Simulation summary

MgCaTe2 [#123]
functional: DFT-PBEsol
bulk modulus: 44 GPa

LaRh3Al2 [#191], on the lattice of LaAg3Al2
functional: r2SCAN+SOC
remark: doubtful
density of states within about 0.2 eV of the Fermi level: 0.767 states/eV per atom